r2SCAN meta-GGA predicts that CaAgBiS3 (P21/m) has an electron effective mass of 0.41 m₀.
r2SCAN+rVV10 gives CdI2-type silicon disulfide an electron effective mass of 0.39 m₀.
r2SCAN+rVV10 predicts that BaEuH2I2 (P4mm, tetragonal) has an electron effective mass of 0.47 m₀.
r2SCAN+rVV10 gives FrLaMnSe3 (Cmcm, orthorhombic) an electron effective mass of 2.70 m₀.
r2SCAN+rVV10 gives C23H13Cl2NO (P-1, triclinic) an electron effective mass of 4.80 m₀.
r2SCAN+rVV10 gives B2 rubidium iodide an electron effective mass of 0.30 m₀. Measurements on RbI (Fm-3m) find an electron mass of 0.72 m_e (polaron mass, cyclotron resonance).
r2SCAN+rVV10 gives BaSrSnSe4 (Ama2, orthorhombic) an electron effective mass of 0.58 m₀.
r2SCAN meta-GGA predicts that SrCaTi2N4 (P4mm) has an electron effective mass of 0.34 m₀.